Computed values

crystal, space group, case, functional, remark, bulk resistivity at room temperature [uOhm cm], measured
tetragonal Zn₄RhNi, #139, -, PBEsol, -, 8.3, -
Ta2MoSi, Ama2, -, r2SCAN, doubtful, 89.3, -
MnP-type NiSi, #62, +1.5% uniaxial strain along [010], PBEsol, -, 8.3, unstrained NiSi (Pnma): resistivity = 10.5 μΩ cm (298 K)
TiRuNiAl, F-43m, -, PBEsol, -, 20.1, -
cubic V₇Cu, #229, -, PBEsol, -, 35.5, -
tetragonal AuAg, #129, -, PBEsol, -, 2.4, -
Mo3IrRuAl3, P3m1, -, r2SCAN, -, 50.9, -
rhombohedral Ca₂Mg₃Au, #166, -, PBEsol, -, 15.5, -
trigonal B₄N₃As, #156, "+2.4% biaxial strain in the (0001) plane, other dimensions held", r2SCAN, -, 76.2, -
HfZrMoPt, P4mm, -, r2SCAN, -, 19.0, -
rhombohedral MgLaPtAu, #160, -, r2SCAN, -, 16.6, -
orthorhombic TiNb₂B₄, #71, -, r2SCAN, -, 9.6, -
orthorhombic Si₃C, #31, -0.5% biaxial strain in the (100) plane, PBEsol, doubtful, 88.7, -
hexagonal TaSn, #191, -, PBEsol, -, 37.0, -
tetragonal Sc₂SbTe, #123, -, PBEsol, -, 25.4, -
monoclinic ordered TaW₀.₅Mo₀.₅C, #6, -, PBEsol, -, 13.4, -
hexagonal La₂Pd₂GeAs, #187, -, r2SCAN, -, 65.2, -
tetragonal Sc₃S₄, #139, +1.6% biaxial strain in the (100) plane, PBEsol, -, 26.2, -
LaZnSi, I41md, -, r2SCAN, -, 158.1, -
cubic Sr₄Zn, #221, -, PBEsol, -, 95.0, -
cubic SrAg, #221, -, PBEsol, -, 13.4, -
cubic Sc₆Ga₂N, #225, "+1% biaxial strain in the (001) plane, other dimensions held", PBEsol, -, 54.2, -
PtCu, P4mm, -, PBEsol, -, 7.1, -
TiTaAuC, R3m, -, r2SCAN, -, 36.6, -
rhombohedral Sr₂PtRh₃, #166, -, r2SCAN, -, 28.9, -
tetragonal TiMoCu, #129, -0.75% biaxial strain in the (100) plane, r2SCAN, -, 12.6, -
cubic K₂NbRuO₆, #225, -, PBEsol, -, 14.9, -
hexagonal CdZrAg, #194, -, PBEsol, -, 29.5, -
trigonal VTaP₂, #164, on the lattice of VWP2, r2SCAN, -, 26.1, -
Ti4Mo3Cu, Pmmm, -, r2SCAN, -, 35.5, -
cubic TiAuZn₂, #225, -, r2SCAN, -, 58.7, -
cubic CaMg, #221, on the lattice of CaZn, PBEsol, -, 10.8, -